Relaxed structures from a DFT study of Ti(N(CH3)2)2Cl2 adsorbed on Si-terminated C54-TiSi2(111) precovered with 8.8 Cl per nm²

They can include metastable forms and reference structures, such as a clean host or a free molecule. Learned potentials proposed many of the starting structures, and made any amorphous part.

A slab (C4Cl14H12N2Si48Ti25), relaxed in rev-vdW-DF2 with the first 30 atoms held:
105
Lattice="11.8869 0 0 -3.2621 11.4608 0 0 0 30" pbc="T T F"
Si 0.07 2.651 6
Si 6.014 2.651 6
Si 2.945 6.471 6
Si 8.889 6.471 6
Si -0.123 10.292 6
Si 5.82 10.292 6
Si 3.042 1.896 6.934
Si 8.986 1.896 6.934
Si -0.026 5.716 6.934
Si 5.917 5.716 6.934
Si 2.849 9.536 6.934
Si 8.792 9.536 6.934
Ti 5.072 0.384 7.256
Ti 11.016 0.384 7.256
Ti 2.004 4.204 7.256
Ti 7.947 4.204 7.256
Ti -1.065 8.024 7.256
Ti 4.879 8.024 7.256
Ti -0.968 3.448 8.19
Ti 4.975 3.448 8.19
Ti 1.907 7.269 8.19
Ti 7.85 7.269 8.19
Ti -1.162 11.089 8.19
Ti 4.782 11.089 8.19
Si 1.062 1.936 8.512
Si 7.005 1.936 8.512
Si 3.937 5.757 8.512
Si 9.88 5.757 8.512
Si 0.868 9.577 8.512
Si 6.812 9.577 8.512
Si 3.977 1.208 9.443
Si 9.918 1.22 9.438
Si 0.95 5.017 9.434
Si 6.876 5.012 9.426
Si -2.161 8.852 9.448
Si 3.808 8.871 9.437
Si 2.939 3.474 9.732
Si 8.869 3.471 9.707
Si -0.171 7.268 9.681
Si 5.772 7.299 9.69
Si 2.729 11.111 9.7
Si 8.64 11.119 9.695
Si 0.021 2.678 10.561
Si 5.9 2.681 10.564
Si -0.246 10.323 10.567
Si 5.695 10.336 10.602
Si 8.901 6.524 10.767
Si 2.97 6.582 10.77
Ti 1.779 8.844 11.042
Ti 7.949 1.189 11.142
Ti -1.034 4.926 11.082
Ti 4.882 4.981 11.085
Ti 7.694 8.787 11.064
Ti 2.069 1.178 11.192
Ti 4.87 0.351 11.881
Si 6.795 6.375 11.866
Si 0.871 6.507 11.904
Ti -1.119 8.03 11.93
Ti 4.846 8.138 11.945
Ti 10.885 0.308 11.989
Ti 1.891 4.112 11.977
Ti 7.817 4.052 11.973
Si -2.247 10.243 12.006
Si 9.953 2.661 12.082
Si 3.664 10.369 12.137
Si 4.093 2.787 12.176
Si 0.3 2.337 13.008
Si 6.311 2.248 13.116
Si 0.456 9.579 13.198
Si 5.72 10.631 13.229
Si 4.272 5.453 13.534
Cl 6.987 7.867 13.505
Cl 3.084 0.327 13.602
Si 10.335 5.198 13.582
Cl 3.814 7.537 14.142
Cl 8.278 4.694 14.293
Cl 2.276 4.819 14.316
Cl -1.701 7.307 14.252
Cl -0.172 0.683 14.451
Cl 6.433 1.606 15.127
Cl 1.112 9.266 15.158
Cl -0.692 4.406 15.349
Cl 5.278 4.926 15.294
Cl 5.549 10.482 15.316
H 2.757 2.409 15.953
H 4.017 0.361 16.556
Cl -2.586 9.585 16.801
C 2.342 2.416 16.979
H 1.35 2.886 16.956
N 2.256 1.066 17.502
C 3.541 0.38 17.551
H 3.015 3.039 17.599
Cl 10.785 1.28 17.869
H 0.157 10.798 17.885
Ti 0.766 0.049 17.994
H 4.231 0.891 18.25
H 7.792 10.036 19.555
N -2.242 11.032 19.79
H 2.843 0.48 20.303
C 8.564 10.214 20.321
H 8.939 9.228 20.651
C -1.195 11.305 20.748
H -0.723 10.368 21.103
H 8.075 10.713 21.179
H 1.661 0.367 21.635

A slab (C4Cl14H12N2Si48Ti25), relaxed in rev-vdW-DF2 with the first 30 atoms held:
105
Lattice="11.8869 0 0 -3.2621 11.4608 0 0 0 30" pbc="T T F"
Si 0.07 2.651 6
Si 6.014 2.651 6
Si 2.945 6.471 6
Si 8.889 6.471 6
Si -0.123 10.292 6
Si 5.82 10.292 6
Si 3.042 1.896 6.934
Si 8.986 1.896 6.934
Si -0.026 5.716 6.934
Si 5.917 5.716 6.934
Si 2.849 9.536 6.934
Si 8.792 9.536 6.934
Ti 5.072 0.384 7.256
Ti 11.016 0.384 7.256
Ti 2.004 4.204 7.256
Ti 7.947 4.204 7.256
Ti -1.065 8.024 7.256
Ti 4.879 8.024 7.256
Ti -0.968 3.448 8.19
Ti 4.975 3.448 8.19
Ti 1.907 7.269 8.19
Ti 7.85 7.269 8.19
Ti -1.162 11.089 8.19
Ti 4.782 11.089 8.19
Si 1.062 1.936 8.512
Si 7.005 1.936 8.512
Si 3.937 5.757 8.512
Si 9.88 5.757 8.512
Si 0.868 9.577 8.512
Si 6.812 9.577 8.512
Si 3.962 1.227 9.448
Si 9.93 1.209 9.432
Si 0.941 5.038 9.442
Si 6.888 5.031 9.435
Si -2.13 8.851 9.424
Si 3.817 8.841 9.454
Si 2.915 3.504 9.7
Si 8.863 3.475 9.698
Si 5.803 7.248 9.704
Si -0.161 7.254 9.704
Si 2.683 11.109 9.709
Si 8.661 11.096 9.7
Si -0.013 2.645 10.529
Si 5.93 2.708 10.542
Si -0.258 10.341 10.595
Si 5.737 10.365 10.642
Si 2.91 6.51 10.722
Si 8.875 6.491 10.771
Ti 7.921 1.204 11.027
Ti 1.765 8.842 11.046
Ti 7.726 8.814 10.991
Ti -1.016 4.917 11.144
Ti 2.024 1.162 11.219
Ti 4.938 4.989 11.161
Ti 7.804 4.152 11.943
Ti -1.182 8.031 11.911
Ti 4.779 8.045 11.896
Ti 10.872 0.324 11.951
Ti 4.953 0.357 11.995
Si 3.984 2.755 12.018
Ti 1.898 4.172 11.962
Si 0.86 6.545 12.001
Si 6.819 6.576 12.024
Si 9.831 2.662 12.062
Si -2.258 10.272 12.089
Si 3.751 10.321 12.104
Si 0.218 2.514 12.888
Si 6.091 2.657 13.155
Si 0.344 9.609 13.194
Si 6.475 9.389 13.256
Cl 3.063 0.403 13.636
Si 10.356 5.282 13.616
Si 4.38 5.61 13.618
Cl 3.487 7.62 14.001
Cl 9.712 0.021 14.063
Cl 3.194 11.134 14.061
Cl -1.865 7.379 14.201
Cl 8.35 4.663 14.332
Cl 2.565 4.539 14.363
Cl 7.173 8.617 15.077
Cl 0.749 9.217 15.216
Cl 5.881 2.485 15.258
H -2.402 10.826 15.276
Cl -0.533 4.717 15.386
Cl 5.45 5.673 15.406
H -0.266 1.593 15.525
C -2.326 10.821 16.386
C -0.241 1.456 16.628
H -2.288 9.773 16.71
H -1.372 11.315 16.652
N 11.695 0.047 16.97
H 10.746 1.941 17.039
H 0.645 1.995 17.015
Cl 5.06 11.198 17.309
H 7.211 7.204 17.831
H 5.74 8.218 17.846
Ti 7.108 10.946 18.195
C 6.654 7.972 18.401
N 7.471 9.157 18.593
H 9.348 8.192 18.75
C 8.716 8.909 19.307
H 6.371 7.532 19.374
H -2.599 9.84 19.437
Cl 10.651 0.747 20.031
H 8.519 8.492 20.311

A slab (C4Cl14H12N2Si48Ti25), relaxed in rev-vdW-DF2 with the first 30 atoms held:
105
Lattice="11.8869 0 0 -3.2621 11.4608 0 0 0 30" pbc="T T F"
Si 0.07 2.651 6
Si 6.014 2.651 6
Si 2.945 6.471 6
Si 8.889 6.471 6
Si -0.123 10.292 6
Si 5.82 10.292 6
Si 3.042 1.896 6.934
Si 8.986 1.896 6.934
Si -0.026 5.716 6.934
Si 5.917 5.716 6.934
Si 2.849 9.536 6.934
Si 8.792 9.536 6.934
Ti 5.072 0.384 7.256
Ti 11.016 0.384 7.256
Ti 2.004 4.204 7.256
Ti 7.947 4.204 7.256
Ti -1.065 8.024 7.256
Ti 4.879 8.024 7.256
Ti -0.968 3.448 8.19
Ti 4.975 3.448 8.19
Ti 1.907 7.269 8.19
Ti 7.85 7.269 8.19
Ti -1.162 11.089 8.19
Ti 4.782 11.089 8.19
Si 1.062 1.936 8.512
Si 7.005 1.936 8.512
Si 3.937 5.757 8.512
Si 9.88 5.757 8.512
Si 0.868 9.577 8.512
Si 6.812 9.577 8.512
Si 3.975 1.209 9.449
Si 6.887 5.029 9.421
Si 3.808 8.844 9.439
Si 9.889 1.219 9.451
Si 0.957 5.026 9.456
Si -2.127 8.834 9.469
Si 2.937 3.466 9.717
Si 8.871 3.517 9.729
Si -0.128 7.228 9.741
Si 5.783 7.248 9.686
Si 2.709 11.105 9.675
Si 8.634 11.11 9.73
Si 0.014 2.715 10.514
Si 5.944 2.695 10.556
Si 2.834 6.521 10.649
Si -0.261 10.314 10.57
Si 5.685 10.334 10.58
Si 8.846 6.507 10.774
Ti 4.884 5.003 10.989
Ti 1.748 8.822 11.026
Ti 7.691 8.823 11.034
Ti 2.049 1.166 11.167
Ti -1.004 4.987 11.191
Ti 7.967 1.173 11.257
Ti 4.925 0.34 11.883
Ti -1.146 8.037 11.915
Ti 4.69 7.985 11.893
Ti 10.887 0.324 12.047
Ti 7.768 4.14 11.988
Ti 2.016 4.207 11.995
Si 6.75 6.536 12.018
Si 3.667 10.291 12.019
Si 4.105 2.795 12.129
Si 9.919 2.781 12.077
Si 0.939 6.519 12.212
Si -2.256 10.266 12.165
Si 0.272 2.5 12.885
Si 6.272 2.321 13.126
Si 6.239 9.482 13.171
Si 0.426 9.553 13.204
Si 3.69 5.602 13.321
Cl 3.157 0.369 13.535
Cl 8.961 0.297 13.6
Si 10.271 5.559 13.645
Cl 3.554 7.636 14.093
Cl 9.565 7.607 14.098
Cl -3.011 11.044 14.198
Cl 8.332 4.649 14.371
Cl 1.579 3.221 14.467
Cl 4.608 4.85 15.058
Cl 6.293 1.678 15.151
Cl 6.55 9.002 15.189
Cl 0.891 9.32 15.239
Cl -0.527 5.416 15.419
Cl 10.357 2.056 16.199
H 2.137 0.17 16.409
H -2.161 9.357 16.643
H 8.097 0.055 16.747
C 1.666 0.439 17.372
H 1.45 1.52 17.35
H 4.655 9.861 17.396
C -2.593 9.696 17.603
N -2.813 11.128 17.59
C 4.858 10.914 17.664
H 8.348 9.162 17.761
Ti 10.834 0.73 17.96
H 2.399 0.259 18.181
N 6.146 11.039 18.323
H 4.044 11.259 18.329
H -1.883 9.412 18.404
H 6.154 9.172 19.322
C 6.268 10.25 19.541
Cl 11.328 1.934 19.795
H 7.253 10.4 20.01
H 5.498 10.54 20.279

A slab (C4Cl14H12N2Si48Ti25), relaxed in rev-vdW-DF2 with the first 30 atoms held:
105
Lattice="11.8869 0 0 -3.2621 11.4608 0 0 0 30" pbc="T T F"
Si 0.07 2.651 6
Si 6.014 2.651 6
Si 2.945 6.471 6
Si 8.889 6.471 6
Si -0.123 10.292 6
Si 5.82 10.292 6
Si 3.042 1.896 6.934
Si 8.986 1.896 6.934
Si -0.026 5.716 6.934
Si 5.917 5.716 6.934
Si 2.849 9.536 6.934
Si 8.792 9.536 6.934
Ti 5.072 0.384 7.256
Ti 11.016 0.384 7.256
Ti 2.004 4.204 7.256
Ti 7.947 4.204 7.256
Ti -1.065 8.024 7.256
Ti 4.879 8.024 7.256
Ti -0.968 3.448 8.19
Ti 4.975 3.448 8.19
Ti 1.907 7.269 8.19
Ti 7.85 7.269 8.19
Ti -1.162 11.089 8.19
Ti 4.782 11.089 8.19
Si 1.062 1.936 8.512
Si 7.005 1.936 8.512
Si 3.937 5.757 8.512
Si 9.88 5.757 8.512
Si 0.868 9.577 8.512
Si 6.812 9.577 8.512
Si 3.961 1.227 9.448
Si 9.93 1.209 9.432
Si 0.941 5.038 9.442
Si 6.887 5.032 9.435
Si -2.131 8.851 9.425
Si 3.817 8.842 9.454
Si 2.916 3.504 9.7
Si 8.863 3.475 9.697
Si 5.803 7.248 9.704
Si -0.161 7.254 9.704
Si 2.683 11.109 9.709
Si 8.661 11.096 9.7
Si -0.013 2.646 10.529
Si 5.93 2.708 10.542
Si -0.258 10.341 10.595
Si 5.738 10.365 10.642
Si 2.91 6.51 10.722
Si 8.875 6.491 10.771
Ti 7.921 1.204 11.027
Ti 1.765 8.842 11.045
Ti 7.725 8.814 10.992
Ti -1.016 4.917 11.145
Ti 2.023 1.162 11.219
Ti 4.938 4.989 11.162
Ti 7.804 4.151 11.943
Ti -1.183 8.03 11.911
Ti 4.779 8.045 11.896
Ti 10.873 0.325 11.951
Ti 4.952 0.356 11.995
Si 3.983 2.754 12.018
Ti 1.898 4.173 11.961
Si 0.86 6.546 12.001
Si 6.819 6.575 12.023
Si 9.831 2.663 12.062
Si -2.258 10.272 12.089
Si 3.752 10.32 12.104
Si 0.218 2.516 12.888
Si 6.091 2.657 13.154
Si 0.345 9.608 13.193
Si 6.474 9.39 13.256
Cl 3.062 0.402 13.638
Si 10.353 5.284 13.616
Si 4.38 5.609 13.618
Cl 3.489 7.62 14.001
Cl 9.716 0.022 14.064
Cl 3.196 11.135 14.061
Cl -1.871 7.381 14.201
Cl 8.349 4.661 14.332
Cl 2.564 4.539 14.363
Cl 7.157 8.616 15.082
Cl 0.752 9.213 15.214
Cl 5.875 2.485 15.256
H -2.387 10.757 15.292
Cl -0.534 4.719 15.384
Cl 5.448 5.671 15.407
H -0.182 1.571 15.498
C -2.32 10.766 16.402
C -0.15 1.451 16.603
H -2.328 9.723 16.744
H -1.348 11.225 16.669
N 11.726 0.047 16.967
H 0.764 1.957 16.97
H 10.865 1.983 17.015
Cl 5.079 11.397 17.296
H 5.576 8.397 17.841
H 6.976 7.287 17.863
Ti 7.105 11.033 18.191
C 6.463 8.098 18.414
N 7.355 9.228 18.604
H 9.163 8.144 18.788
C 8.573 8.904 19.334
H 6.136 7.69 19.388
H -2.684 9.798 19.465
Cl 10.713 0.828 20.02
H 8.339 8.507 20.338

A slab (C4Cl14H12N2Si48Ti25), relaxed in rev-vdW-DF2 with the first 30 atoms held:
105
Lattice="11.8869 0 0 -3.2621 11.4608 0 0 0 30" pbc="T T F"
Si 0.07 2.651 6
Si 6.014 2.651 6
Si 2.945 6.471 6
Si 8.889 6.471 6
Si -0.123 10.292 6
Si 5.82 10.292 6
Si 3.042 1.896 6.934
Si 8.986 1.896 6.934
Si -0.026 5.716 6.934
Si 5.917 5.716 6.934
Si 2.848 9.536 6.934
Si 8.792 9.536 6.934
Ti 5.072 0.384 7.256
Ti 11.016 0.384 7.256
Ti 2.004 4.204 7.256
Ti 7.947 4.204 7.256
Ti -1.065 8.024 7.256
Ti 4.878 8.024 7.256
Ti -0.968 3.448 8.19
Ti 4.975 3.448 8.19
Ti 1.907 7.269 8.19
Ti 7.85 7.269 8.19
Ti -1.162 11.089 8.19
Ti 4.782 11.089 8.19
Si 1.062 1.936 8.512
Si 7.005 1.936 8.512
Si 3.937 5.757 8.512
Si 9.88 5.757 8.512
Si 0.868 9.577 8.512
Si 6.812 9.577 8.512
Si 3.976 1.207 9.448
Si 6.886 5.031 9.42
Si 3.809 8.845 9.44
Si 9.889 1.217 9.45
Si 0.958 5.027 9.454
Si -2.128 8.833 9.47
Si 2.937 3.464 9.714
Si 8.868 3.517 9.724
Si -0.127 7.229 9.742
Si 5.783 7.25 9.687
Si 2.711 11.104 9.677
Si 8.635 11.109 9.73
Si 0.014 2.715 10.507
Si 5.943 2.695 10.556
Si 2.837 6.524 10.65
Si -0.26 10.314 10.572
Si 5.685 10.334 10.583
Si 8.847 6.508 10.777
Ti 4.884 5.002 10.989
Ti 1.749 8.823 11.028
Ti 7.688 8.824 11.039
Ti 2.049 1.166 11.162
Ti -1.003 4.987 11.193
Ti 7.965 1.173 11.253
Ti 4.926 0.341 11.883
Ti -1.143 8.035 11.919
Ti 4.694 7.99 11.896
Ti 10.888 0.329 12.041
Ti 7.765 4.141 11.985
Ti 2.017 4.206 11.99
Si 6.75 6.535 12.02
Si 3.668 10.293 12.028
Si 4.109 2.794 12.128
Si 9.91 2.781 12.064
Si 0.942 6.518 12.211
Si -2.257 10.263 12.163
Si 0.258 2.51 12.871
Si 6.279 2.315 13.127
Si 6.233 9.495 13.189
Si 0.427 9.556 13.21
Si 3.692 5.605 13.311
Cl 3.163 0.365 13.545
Cl 8.973 0.313 13.607
Si 10.265 5.553 13.646
Cl 3.561 7.632 14.096
Cl 9.593 7.6 14.118
Cl -3.003 11.042 14.175
Cl 1.596 3.223 14.435
Cl 8.327 4.643 14.371
Cl 4.603 4.845 15.06
Cl 6.346 1.683 15.156
Cl 6.54 9.031 15.204
Cl 0.895 9.313 15.239
Cl -0.544 5.357 15.428
H 3.611 2.175 16.43
Cl 10.608 1.83 16.46
H 2.104 4.074 17.034
H 3.311 0.574 17.168
C 3.266 1.657 17.343
Cl -2.43 10.33 17.503
N 1.912 2.063 17.684
Ti 0.357 1.036 17.819
C 1.764 3.495 17.911
H 0.71 3.757 18.099
H 3.969 1.914 18.157
H 2.362 3.817 18.784
H 6.809 11.42 18.945
N -0.252 1.236 19.582
C 10.407 0.5 19.844
H 9.592 1.184 20.144
H 1.183 2.478 20.481
H 7.295 11.215 20.647
C 0.246 1.965 20.727
H -0.489 2.717 21.073
H 0.441 1.279 21.573

A slab (Cl12Si48Ti24), relaxed in rev-vdW-DF2 with the first 30 atoms held:
84
Lattice="11.8869 0 0 -3.2621 11.4608 0 0 0 30" pbc="T T F"
Si 0.07 2.651 6
Si 6.014 2.651 6
Si 2.945 6.471 6
Si 8.889 6.471 6
Si -0.123 10.292 6
Si 5.82 10.292 6
Si 3.042 1.896 6.934
Si 8.986 1.896 6.934
Si -0.026 5.716 6.934
Si 5.917 5.716 6.934
Si 2.849 9.536 6.934
Si 8.792 9.536 6.934
Ti 5.072 0.384 7.256
Ti 11.016 0.384 7.256
Ti 2.004 4.204 7.256
Ti 7.947 4.204 7.256
Ti -1.065 8.024 7.256
Ti 4.879 8.024 7.256
Ti -0.968 3.448 8.19
Ti 4.975 3.448 8.19
Ti 1.907 7.269 8.19
Ti 7.85 7.269 8.19
Ti -1.162 11.089 8.19
Ti 4.782 11.089 8.19
Si 1.062 1.936 8.512
Si 7.005 1.936 8.512
Si 3.937 5.757 8.512
Si 9.88 5.757 8.512
Si 0.868 9.577 8.512
Si 6.812 9.577 8.512
Si 3.977 1.212 9.443
Si 9.918 1.221 9.439
Si 0.949 5.025 9.435
Si 6.878 5.014 9.425
Si 3.804 8.869 9.437
Si -2.158 8.848 9.451
Si 2.932 3.478 9.727
Si 8.871 3.475 9.706
Si -0.16 7.263 9.694
Si 5.77 7.298 9.69
Si 2.728 11.111 9.699
Si 8.637 11.118 9.695
Si 0.023 2.683 10.56
Si 5.914 2.685 10.557
Si -0.246 10.322 10.563
Si 5.691 10.333 10.601
Si 8.904 6.527 10.772
Si 2.959 6.575 10.767
Ti 1.776 8.843 11.043
Ti 7.951 1.188 11.146
Ti -1.027 4.932 11.089
Ti 4.883 4.979 11.082
Ti 7.689 8.786 11.063
Ti 2.068 1.177 11.196
Ti 4.872 0.353 11.881
Si 6.793 6.372 11.864
Ti -1.113 8.034 11.933
Ti 4.834 8.13 11.943
Ti 10.878 0.305 11.994
Ti 1.894 4.109 11.989
Ti 7.822 4.051 11.972
Si 0.883 6.508 11.953
Si -2.252 10.245 11.993
Si 9.958 2.663 12.081
Si 4.097 2.784 12.144
Si 3.66 10.366 12.132
Si 0.296 2.325 13.009
Si 6.306 2.26 13.116
Si 0.454 9.594 13.205
Si 5.709 10.629 13.227
Si 4.302 5.438 13.545
Cl 6.949 7.861 13.512
Cl 3.063 0.351 13.568
Si 10.365 5.22 13.592
Cl 3.716 7.505 14.105
Cl 8.329 4.656 14.297
Cl -1.743 7.341 14.253
Cl 2.394 4.634 14.362
Cl -0.184 0.67 14.476
Cl 6.386 1.621 15.121
Cl 1.07 9.348 15.186
Cl 5.383 5.046 15.29
Cl 5.519 10.476 15.316
Cl -0.616 4.505 15.36
